amorphous InGaZnO4 (cooled at 3 K/ps), O vacancy (charge +1; the missing O was bonded to 2 In and 1 Ga; nearest metals In at 2.0 Å, Ga at 2.0 Å, In at 2.1 Å, Ga at 3.3 Å and Zn at 3.5 Å) by r²SCAN (remark: not checked against measurements; a learned potential made the glass; it may ionize in a larger cell; this form is never the stable one in HSE06) -> square root of the second central moment of the full EPR spectrum due to In, Ga and H hyperfine interactions 361.2 mT, standard deviation σ of the entire In, Ga and H hyperfine pattern in ESR after removing the nucleus with the largest contribution 89.7 mT, spin participation number divided by the number of atoms in the cell (N ≈ 170) 0.057